{"formula": "OH-terminated a-HfO₂ (6.7 groups/nm²) following O–H* + Mo[N(CH3)2]4(g) → O–Mo[N(CH3)2]3* + HN(CH3)2(g)", "case": "H2 adsorbed, 1.19 nm² slab cell, gas phase at 10 Pa", "xc": "transition-state theory on optB88-vdW//r2SCAN+rVV10", "remark": "not checked against measurements; one patch of a glass that a learned potential made; the precursor's own reaction is doubtful", "log10(equilibrium coverage) of the molecularly adsorbed species at 250 °C, as a fraction of sites and with reactions neglected": -8.0}
{"formula": "clean TiN(100)", "case": "reaction Ru(EtCp)(NC4H4) → C11H12NRu* + H* (by C-H scission, on the surface's metal atoms; Ru(EtCp)(NC4H4) = (ethylcyclopentadienyl)(pyrrolyl)ruthenium) at a full inhibitor layer of acetic acid (bound by AcOH → C2H3O2* + ½ H2; 5.6 per nm²), less one molecule per cell,, 1.78 nm² slab cell, gas phase at 10 Pa", "xc": "transition-state theory on r2SCAN+rVV10", "remark": "not checked against measurements; from a constrained structure, not a true saddle; other bonds change too; with estimated vibrations", "log10 of the backward rate constant (s⁻¹) at 250 °C": 12.8}